Simulation summary

crystal	space group	system	functional	result
PtHg₂	Fm3̄m	-	PBE	min. optical phonon freq. at Γ (imag. as negative) 80.91 1/cm
TaNbSb₂O₁₀	Pm	-1.2% biaxial strain in the (001) plane	PBEsol	volume per atom 13.5 Å3/atom
Zn₂GaAl₃O₈	Cm	+3% uniaxial strain along [010], other dimensions held	PBEsol	calculated smallest direct gap 2.120 eV
antiferrodistortive SrTiO₃	-	-3.6% biaxial strain in the (001) plane, other dimensions held	PBE	ΔE vs. the undeformed cell 42.26 meV/atom; average of the two in-plane principal stresses (tension taken as positive) -16.28 GPa